trigonal FeIrNi6 (No. 164) by MACE-MPA-0 (machine-learned potential) → second-order elastic constant C44 81.64 GPa, Poisson's ratio (Hill) 0.311, polycrystalline longitudinal sound velocity 5.819 km s⁻¹, aggregate shear-wave velocity VS 3.046 km s⁻¹, Debye temperature from elastic constants 448.4 K
tetragonal Mo5V3 (No. 123) by PET-OMat-S (machine-learned potential) → second-order elastic constant C44 54.02 GPa, Poisson's ratio (Hill) 0.351, polycrystalline longitudinal sound velocity 6.083 km s⁻¹, aggregate shear-wave velocity VS 2.917 km s⁻¹, Debye temperature from elastic constants 397.6 K
rhombohedral IrRu6 (No. 166) by SevenNet-l3i5 (machine-learned potential) → second-order elastic constant C44 87.44 GPa, Poisson's ratio (Hill) 0.361, polycrystalline longitudinal sound velocity 5.895 km s⁻¹, aggregate shear-wave velocity VS 2.746 km s⁻¹, Debye temperature from elastic constants 381.8 K
tetragonal B4InPSb4 (No. 82) by MACE-MPA-0 (machine-learned potential) → second-order elastic constant C44 39.54 GPa, Poisson's ratio (Hill) 0.343, empirical Vickers hardness estimate 4.887 GPa, polycrystalline longitudinal sound velocity 4.830 km s⁻¹, aggregate shear-wave velocity VS 2.359 km s⁻¹, Debye temperature from elastic constants 294.1 K
rhombohedral Ag6PS6Sb (No. 146) by PET-OMAD-S (machine-learned potential) → second-order elastic constant C44 8.10 GPa, Poisson's ratio (Hill) 0.416, polycrystalline longitudinal sound velocity 2.591 km s⁻¹, aggregate shear-wave velocity VS 0.982 km s⁻¹, Debye temperature from elastic constants 120.8 K
rhombohedral Al3In2N3P2 (No. 160) by SevenNet-0 (machine-learned potential) (remark: doubtful: it relaxed to a cell whose proportions differ from the given one's by over 8%) → second-order elastic constant C44 16.97 GPa, Poisson's ratio (Hill) 0.379, empirical Vickers hardness estimate 3.214 GPa, polycrystalline longitudinal sound velocity 5.016 km s⁻¹, aggregate shear-wave velocity VS 2.214 km s⁻¹, Debye temperature from elastic constants 296.2 K
AgBGeSe4 (I-4) by MACE-MPA-0+D3(BJ) (machine-learned potential) → second-order elastic constant C44 22.74 GPa, Poisson's ratio (Hill) 0.363, polycrystalline longitudinal sound velocity 3.502 km s⁻¹, aggregate shear-wave velocity VS 1.626 km s⁻¹, Debye temperature from elastic constants 192.6 K
tetragonal Al5Fe3 (No. 123) by PET-OMat-S (machine-learned potential) → second-order elastic constant C44 136.5 GPa, Poisson's ratio (Hill) 0.217, polycrystalline longitudinal sound velocity 7.585 km s⁻¹, aggregate shear-wave velocity VS 4.562 km s⁻¹, Debye temperature from elastic constants 646.9 K
tetragonal Al2B2Ni (No. 127) by SevenNet-0 (machine-learned potential) → second-order elastic constant C44 30.46 GPa, Poisson's ratio (Hill) 0.333, polycrystalline longitudinal sound velocity 6.607 km s⁻¹, aggregate shear-wave velocity VS 3.306 km s⁻¹, Debye temperature from elastic constants 512.2 K
cubic GaRu3 (No. 221), lattice fixed to that of Fe3Ga by r2SCAN → second-order elastic constant C44 151.8 GPa, Poisson's ratio (Hill) 0.402, polycrystalline longitudinal sound velocity 6.853 km s⁻¹, aggregate shear-wave velocity VS 2.775 km s⁻¹, Debye temperature from elastic constants 408.0 K
tetragonal AsV (No. 109) by optB86b-vdW → second-order elastic constant C44 96.70 GPa, Poisson's ratio (Hill) 0.256, polycrystalline longitudinal sound velocity 6.290 km s⁻¹, aggregate shear-wave velocity VS 3.600 km s⁻¹, Debye temperature from elastic constants 482.9 K
cubic CuPo (No. 216) by optB88-vdW → second-order elastic constant C44 6.87 GPa, Poisson's ratio (Hill) 0.459, polycrystalline longitudinal sound velocity 2.572 km s⁻¹, aggregate shear-wave velocity VS 0.706 km s⁻¹, Debye temperature from elastic constants 77.56 K
Ni7Si (P-6m2) by PBEsol → second-order elastic constant C44 64.22 GPa, Poisson's ratio (Hill) 0.339, polycrystalline longitudinal sound velocity 6.277 km s⁻¹, aggregate shear-wave velocity VS 3.099 km s⁻¹, Debye temperature from elastic constants 474.8 K
rhombohedral Al3BN6Y2 (No. 146) by PET-OMat-S (machine-learned potential) → second-order elastic constant C44 25.96 GPa, Poisson's ratio (Hill) 0.350, polycrystalline longitudinal sound velocity 7.009 km s⁻¹, aggregate shear-wave velocity VS 3.364 km s⁻¹, Debye temperature from elastic constants 480.2 K
rhombohedral Mg2Pd9Sc (No. 166) by MACE-MPA-0 (machine-learned potential) → second-order elastic constant C44 12.31 GPa, Poisson's ratio (Hill) 0.396, polycrystalline longitudinal sound velocity 4.360 km s⁻¹, aggregate shear-wave velocity VS 1.807 km s⁻¹, Debye temperature from elastic constants 234.2 K
tetragonal Pb4PdPt (No. 123) by PET-OMat-S (machine-learned potential) → second-order elastic constant C44 7.24 GPa, Poisson's ratio (Hill) 0.403, polycrystalline longitudinal sound velocity 2.543 km s⁻¹, aggregate shear-wave velocity VS 1.025 km s⁻¹, Debye temperature from elastic constants 115.8 K